Calculated properties

Ga4In2P3Sb3 in Pmm2, no. 25, neutral point defect Sb_In, 24 atoms/cell by PBEsol → density of states N(E) averaged over approximately EF ± 0.4 eV 0.181 states/eV per atom
Ga6Se3Te2S, neutral point defect Te_Se (site 1 of 2) in a sheet, 36 atoms/cell by PBE0@PBE → calculated widest DOS gap near the Fermi level EF 3.556 eV, calculated energy of the lowest unoccupied state relative to the highest occupied state 3.556 eV
GaIn2As2Sb in Imm2, no. 44, (0 1 0)-oriented surface, 13.1 Å thick film by PBEsol → ionisation energy 4.60 eV
In2MoWAs2 in C2/m, no. 12, (1 0 0)-oriented surface, 18.7 Å thick film by PBE → density of states N(E) averaged over approximately EF ± 0.2 eV 0.824 states/eV per atom
Cd3Se2Te in P3m1, no. 156, (11-20)-oriented surface, 6.7 Å thick film by LDA → calculated band gap Eg 1.36 eV
YSbO4 in P2/c, no. 13 by PBE → mean atomic volume 13.0 Å³/atom
Cd8Te6SeS in F-43m, no. 216 by PBEsol → density ρ 5.732 g/cm^3, average nearest-neighbor distance 2.687 angstrom, a-axis lattice constant 12.72 angstrom, average distance from Se to its 4 nearest neighbors 2.664 angstrom, average distance from S to its 4 nearest neighbors 2.583 angstrom
Bi2Sb2Se3Te3 in P1, no. 1, neutral point defect V_Se (next to 2 Bi and 4 Sb), 30 atoms/cell by HSE06 → calculated widest DOS gap near the Fermi level EF 0.680 eV, calculated energy of the lowest unoccupied state relative to the highest occupied state 0.680 eV
WSSe in R3m, no. 160, 2D sheet, 2-layer-thick film by LDA → electron effective mass 0.64 m_e
CaGe2 in P-3m1, no. 164, (11-20)-oriented surface, 18.3 Å thick film by PBE → γ_surf 0.63 J m-2
2H-PbI2, 2D sheet, 3-layer-thick film by PBE+D3(BJ) → direction-averaged hole mass mh (harmonic mean) 6.000 m_e
baddeleyite (ZrO2), (0 0 1)-oriented surface, 10.4 Å thick film by HSE06@PBE → ionisation energy 8.25 eV